{"compound": "defect chalcopyrite HgAl2S4", "system": "neutral Hg antisite on the S site, supercell of 35 atoms", "method": "LDA", "net spin moment of the cell [μB]": 0.000, "largest spin moment on one atom [μB]": 0.000}